First-principles data

Formula; Symmetry; Case; Theory; CQ(¹¹B) [MHz]; Quadrupolar asymmetry parameter ηQ; ∫(ρ↑ − ρ↓) dV over the atom's Voronoi cell [electrons]; s-projected spin magnetization within the atom's PAW sphere [electrons]; Spin-up minus spin-down p occupation in the atom's PAW sphere [electrons]
BN; F-43m, #216; Co_B center, charge +1, spin 1/2, about Cs symmetry, nucleus: B with 4 N at 1.55 to 1.56 Å, 2.64 Å from the atom with the most spin, mean of 2 alike; DFT-HSE06; 0.42; 0.44; 0.006; 0.001; 0.004